Task: estimate the r2SCAN result for ScSeSi (P4/nmm).
Answer: E_f -1.1 eV per atom

Q: What does HSE06 give for Al3Mg2O6 (I-43m)?
A: The calculated minimum direct energy gap is 2.90 eV, the ρ_calc is 2.46 g/cm3 and the energy above the convex hull of competing phases is 127 meV/atom.

Q: What does r2SCAN give for PSi (I4/m)?
A: The E_f is -0.2 eV per atom.
In experiments on PSi (Cmc21), the formation enthalpy is -62 kJ/mol (298 K, relative to white phosphorus).

Q: What does r2SCAN give for Bi6S4Y (R-3m)?
A: The atomic volume is 30 A^3/atom.

Task: estimate the r2SCAN+rVV10 result for a (211) slab of Ba2MgO6Ta (Fm-3m).
Answer: surface energy σ 1.2 J m⁻²

Q: What does r2SCAN+rVV10 give for LaTe2S (I41/amd)?
A: The largest minus smallest principal plasma frequency is 7.73 eV.

Q: What does r2SCAN give for the (201) surface of AgCd3 (Pmmn)?
A: The work function Φ is 4.1 eV.

Task: estimate the r2SCAN result for cubic perovskite SrTaO3 (Pm-3m).
Answer: reflectivity difference ΔR between polarisations at λ = 633 nm 0 points

Q: What does r2SCAN+U give for MgCr2O4 (Cmcm)?
A: The E_f is -2.5 eV per atom.
In experiments on MgCr2O4 (Fd-3m), the formation enthalpy is -426.3 kcal/mol (298 K).

Task: estimate the r2SCAN result for Ra6TmAc(BO3)6 (R-3).
Answer: atomic volume 16 A^3/atom

Task: estimate the r2SCAN result for BaSrMg4BiAs3 (C2/m).
Answer: E_f -1.0 eV per atom

Task: estimate the r2SCAN+rVV10 result for La3Pb (Pm-3m) (remark: the magnetic order is undecided).
Answer: maximum atomic magnetic moment μ_max 0.19 μ_B, μ_0M 0.08 T, absolute value of the spin polarization at E_F 11 % and energy by which FM order is favored over the best competing order 1.3 meV per magnetic atom